Computed values

Crystal & Case & Method & Remark & Vertical ionization potential [eV] & Electron affinity (adiabatic) [eV] & First VDE of the corresponding monoanion [eV] \\
\hline
gaseous SbCl2(OEt) & name: dichloro(ethoxo)antimony & r2SCAN-D4//ωB97X-D3(BJ) & not checked against measurements & 9.93 & 1.53 & 3.14 \\